Computed values

Crystal; Space group; Functional; Energy separation between the two highest valence bands [eV]
Rb14Ba2O9; P-3, No. 147; r2SCAN+rVV10; 0.00